Simulation summary

Within LAK on r²SCAN geometries, a Zn atom (bonded to 5 O; 3.82 Å from the defect) at an O vacancy holding one H (charge -1; as H on metal; the missing O was bonded to 1 In and 3 Zn; nearest metals Zn at 1.9 Å, Zn at 2.0 Å, Zn at 2.1 Å, In at 2.2 Å and Zn at 3.1 Å) in amorphous In-Zn mixed oxide with a molar In-to-Zn ratio of 1:3 (remark: such values missed their lab check; a learned potential made the glass; it may ionize in a larger cell; metals trap two of the electrons, and in HSE06 such forms are almost never as stable as charge +1) is found to have a ⁶⁷Zn NQCC (C_Q) of 25.5 MHz.

A Zn atom (bonded to 4 O; 3.56 Å from the defect) at an O vacancy holding one H (charge -1; as H on metal; the missing O was bonded to 2 In and 2 Zn; nearest metals In at 1.4 Å, In at 2.3 Å, Zn at 2.4 Å, Zn at 3.1 Å and Zn at 3.1 Å) in amorphous In-Ga-Zn oxide (In:Ga:Zn = 2:1:3) was studied in HSE06 on r²SCAN geometries (remark: such values missed their lab check; a learned potential made the glass; it may ionize in a larger cell; metals trap two of the electrons, and in HSE06 such forms are almost never as stable as charge +1; the sign means little, as η is near 1), where its ⁶⁷Zn NQCC (C_Q) equals 21.5 MHz.

Within LAK on r²SCAN geometries, a Zn atom (bonded to 4 O; to 3 O without the defect; 2.30 Å from the defect) at interstitial H (charge -1; as a hydroxyl; nearest metals Zn at 2.3 Å, Ga at 2.5 Å, Ga at 3.1 Å, Zn at 3.4 Å and Ga at 3.4 Å) in amorphous Ga-Zn mixed oxide with a molar Ga-to-Zn ratio of 2:1 (remark: such values missed their lab check; a learned potential made the glass; metals trap two of the electrons) is found to have a ⁶⁷Zn NQCC (C_Q) of 14.3 MHz.

Within LAK on r²SCAN geometries, a Zn atom (bonded to 4 O; 2.78 Å from the defect) at interstitial H (charge -1; as a hydroxyl; nearest metals Ga at 2.3 Å, Zn at 2.3 Å, Zn at 2.6 Å, Zn at 2.7 Å and Zn at 2.8 Å) in a-InGaZnO (In:Ga:Zn = 1:3:6) (remark: such values missed their lab check; a learned potential made the glass; metals trap two of the electrons, and in HSE06 such forms are almost never as stable as charge +1) is found to have a ⁶⁷Zn NQCC (C_Q) of 26.0 MHz.

A Zn atom (bonded to 3 O and 1 H; to 4 O without the defect; 1.83 Å from the defect) at an O vacancy holding one H (charge +1; as H on metal; the missing O was bonded to 4 Zn; nearest metals Zn at 1.9 Å, Zn at 1.9 Å, Zn at 2.4 Å, Zn at 3.1 Å and Zn at 3.2 Å) in amorphous In-Zn mixed oxide with a molar In-to-Zn ratio of 1:2 was studied in HSE06 on r²SCAN geometries (remark: such values missed their lab check; a learned potential made the glass), where its ⁶⁷Zn NQCC (C_Q) equals -25.8 MHz.

Within r2SCAN meta-GGA, a Zn atom (bonded to 4 O; 2.68 Å from the defect) at interstitial H (charge +1; as a hydroxyl; nearest metals Zn at 2.3 Å, Zn at 2.4 Å, Zn at 2.6 Å, Zn at 2.7 Å and Zn at 2.8 Å) in amorphous In-Zn oxide (In:Zn = 1:5) (remark: such values missed their lab check; a learned potential made the glass; includes a lasting rearrangement of the glass; the sign means little, as η is near 1) is found to have a ⁶⁷Zn NQCC (C_Q) of 11.4 MHz and an electric field gradient asymmetry parameter of 0.90.

A Zn atom (bonded to 4 O at 1.88 to 2.07 Å) in amorphous In-Zn mixed oxide with a molar In-to-Zn ratio of 1:1 (defect-free, melt-quenched sample 6) was studied in r2SCAN meta-GGA (remark: such values missed their lab check; a learned potential made the glass), where its ⁶⁷Zn NQCC (C_Q) equals -30.8 MHz and its electric field gradient asymmetry parameter equals 0.33.

A Zn atom (bonded to 4 O; 3.64 Å from the defect) at an O vacancy (charge +2; the missing O was bonded to 1 Ga and 2 Zn; nearest metals Zn at 2.0 Å, Zn at 2.7 Å, Ga at 2.7 Å, Zn at 2.8 Å and Zn at 3.0 Å) in amorphous Ga-Zn mixed oxide with a molar Ga-to-Zn ratio of 1:5 was studied in r2SCAN meta-GGA (remark: such values missed their lab check; a learned potential made the glass; includes a lasting rearrangement of the glass; the sign means little, as η is near 1), where its ⁶⁷Zn NQCC (C_Q) equals -11.6 MHz and its electric field gradient asymmetry parameter equals 0.91.

Within r2SCAN meta-GGA, a Zn atom (bonded to 3 O; to 4 O without the defect; 2.65 Å from the defect) at an O vacancy (charge +2; the missing O was bonded to 1 In, 1 Ga and 2 Zn; nearest metals Ga at 2.5 Å, In at 2.6 Å, Zn at 2.6 Å, Zn at 3.4 Å and Ga at 3.5 Å) in amorphous In-Ga-Zn oxide (In:Ga:Zn = 1:2:1) (remark: such values missed their lab check; a learned potential made the glass) is found to have a ⁶⁷Zn NQCC (C_Q) of 51.4 MHz and an electric field gradient asymmetry parameter of 0.33.

Within HSE06 on r²SCAN geometries, a Zn atom (bonded to 4 O at 1.90 to 2.14 Å) in amorphous Ga-Zn mixed oxide with a molar Ga-to-Zn ratio of 1:1 (defect-free, melt-quenched sample 7) (remark: such values missed their lab check; a learned potential made the glass) is found to have a ⁶⁷Zn NQCC (C_Q) of -32.8 MHz.

A Zn atom (bonded to 4 O; 3.63 Å from the defect) at an O vacancy (charge +2; the missing O was bonded to 1 In, 1 Ga and 2 Zn; nearest metals Ga at 2.0 Å, Zn at 2.1 Å, Zn at 2.5 Å, In at 2.7 Å and Ga at 3.5 Å) in a-InGaZnO (In:Ga:Zn = 1:3:2) was studied in LAK on r²SCAN geometries (remark: such values missed their lab check; a learned potential made the glass; includes a lasting rearrangement of the glass), where its ⁶⁷Zn NQCC (C_Q) equals 22.9 MHz.

A Zn atom (with a share of the trapped electrons; neighbours O at 1.89 and 1.99 Å; nearest metal Zn at 2.41 Å; 4.13 Å from the defect) at interstitial H (charge -1; as a hydroxyl; nearest metals Ga at 2.4 Å, Ga at 2.6 Å, Zn at 2.6 Å, Zn at 2.8 Å and Zn at 3.0 Å) in amorphous Ga-Zn oxide (Ga:Zn = 1:2) was studied in HSE06 on r²SCAN geometries (remark: such values missed their lab check; a learned potential made the glass; metals trap two of the electrons, and in HSE06 such forms are almost never as stable as charge +1), where its ⁶⁷Zn NQCC (C_Q) equals 49.1 MHz and its electric field gradient asymmetry parameter equals 0.44.

A Zn atom (neighbours O at 1.87, 1.88 and 1.88 Å; nearest metal Zn at 2.99 Å; 2.47 Å from the defect) at an O vacancy (charge +2; the missing O was bonded to 4 Zn; nearest metals Zn at 1.9 Å, Zn at 2.0 Å, Zn at 2.2 Å, Zn at 2.5 Å and Zn at 3.4 Å) in amorphous In-Ga-Zn oxide (In:Ga:Zn = 1:1:4) was studied in LAK on r²SCAN geometries (remark: such values missed their lab check; a learned potential made the glass; includes a lasting rearrangement of the glass), where its ⁶⁷Zn NQCC (C_Q) equals 56.3 MHz and its electric field gradient asymmetry parameter equals 0.16.

A Zn atom (bonded to 4 O; to 5 O without the defect; 2.73 Å from the defect) at interstitial H (charge +1; as a hydroxyl; nearest metals Ga at 2.4 Å, In at 2.6 Å, Zn at 2.7 Å, Ga at 2.9 Å and Zn at 3.4 Å) in amorphous InGaZnO4 of low density (5.24 g/cm³) was studied in HSE06 on r²SCAN geometries (remark: such values missed their lab check; a learned potential made the glass), where its ⁶⁷Zn NQCC (C_Q) equals 14.9 MHz.

Within HSE06 on r²SCAN geometries, a Zn atom (bonded to 3 O; to 4 O without the defect; 3.83 Å from the defect) at interstitial H (charge -1; as a hydroxyl; nearest metals Zn at 2.4 Å, In at 2.6 Å, In at 2.6 Å, In at 2.7 Å and In at 2.9 Å) in amorphous In-Zn mixed oxide with a molar In-to-Zn ratio of 5:1 (remark: such values missed their lab check; a learned potential made the glass; metals trap two of the electrons, and in HSE06 such forms are almost never as stable as charge +1; includes a lasting rearrangement of the glass) is found to have a ⁶⁷Zn NQCC (C_Q) of -15.4 MHz.

Within HSE06 on r²SCAN geometries, a Zn atom (bonded to 5 O at 1.95 to 2.20 Å) in a-InGaZnO (In:Ga:Zn = 3:2:1) (defect-free, melt-quenched sample 3) (remark: such values missed their lab check; a learned potential made the glass) is found to have a ⁶⁷Zn NQCC (C_Q) of -14.5 MHz.

Within HSE06 on r²SCAN geometries, a Zn atom (bonded to 5 O; 3.82 Å from the defect) at an O vacancy holding one H (charge +1; as H on metal; the missing O was bonded to 3 In and 1 Zn; nearest metals In at 2.3 Å, In at 2.4 Å, In at 2.4 Å, Zn at 2.7 Å and In at 2.9 Å) in amorphous In-Zn oxide (In:Zn = 2:1) (remark: such values missed their lab check; a learned potential made the glass; the structure isn't a minimum in HSE06; includes a lasting rearrangement of the glass) is found to have a ⁶⁷Zn NQCC (C_Q) of 12.3 MHz.

A Zn atom (neighbours O at 1.95, 1.95, 1.97 and 2.09 Å; nearest metal In at 2.85 Å; 2.23 Å from the defect) at an O vacancy (charge +2; the missing O was bonded to 2 In and 2 Zn; nearest metals In at 2.1 Å, Zn at 2.2 Å, In at 2.6 Å, Zn at 2.8 Å and In at 3.4 Å) in amorphous In-Ga-Zn oxide (In:Ga:Zn = 5:1:3) was studied in HSE06 on r²SCAN geometries (remark: such values missed their lab check; a learned potential made the glass), where its ⁶⁷Zn NQCC (C_Q) equals 21.8 MHz and its electric field gradient asymmetry parameter equals 0.74.

A Zn atom (bonded to 4 O; 3.14 Å from the defect) at interstitial H (charge -1; as a hydroxyl; nearest metals Zn at 2.6 Å, In at 2.7 Å, Ga at 2.8 Å, In at 2.9 Å and In at 2.9 Å) in a-InGaZnO (In:Ga:Zn = 5:1:6) was studied in r2SCAN meta-GGA (remark: such values missed their lab check; a learned potential made the glass; it may ionize in a larger cell; metals trap two of the electrons, and in HSE06 such forms are almost never as stable as charge +1), where its ⁶⁷Zn NQCC (C_Q) equals 10.9 MHz and its electric field gradient asymmetry parameter equals 0.43.

Within HSE06 on r²SCAN geometries, a Zn atom (bonded to 5 O at 2.01 to 2.38 Å) in amorphous Ga-Zn mixed oxide with a molar Ga-to-Zn ratio of 5:1 (defect-free, melt-quenched sample 6) (remark: such values missed their lab check; a learned potential made the glass) is found to have a ⁶⁷Zn NQCC (C_Q) of 18.9 MHz.

Within r2SCAN meta-GGA, a Zn atom (bonded to 4 O at 1.92 to 2.08 Å) in a-InGaZnO (In:Ga:Zn = 2:1:2) (defect-free, melt-quenched sample 6) (remark: such values missed their lab check; a learned potential made the glass) is found to have a ⁶⁷Zn NQCC (C_Q) of -18.6 MHz and an electric field gradient asymmetry parameter of 0.09.

Within LAK on r²SCAN geometries, a Zn atom (bonded to 5 O and 1 H; to 4 O without the defect; 1.91 Å from the defect) at interstitial H (charge -1; as H on metal; nearest metals Zn at 1.6 Å, Zn at 1.9 Å, Ga at 2.5 Å, Zn at 2.6 Å and Ga at 3.0 Å) in a-InGaZnO (In:Ga:Zn = 1:1:2) (remark: such values missed their lab check; a learned potential made the glass; usually not the lowest form at this charge; the sign means little, as η is near 1) is found to have a ⁶⁷Zn NQCC (C_Q) of 10.0 MHz.